DFT results

According to HSE06 hybrid DFT, triclinic La10Mg4Sn5O30 in P-1 has a calculated bandgap energy of 1.48 eV.
According to r2SCAN meta-GGA, tetragonal TiTa2W5Hg in P4/nmm has a calculated bandgap energy of 0.00 eV.
According to r2SCAN meta-GGA, LaYCo in Immm has a calculated bandgap energy of 0.00 eV.
At the HSE06 hybrid DFT level, orthorhombic TlIn2F7 in Cmmm shows a calculated bandgap energy of 5.14 eV.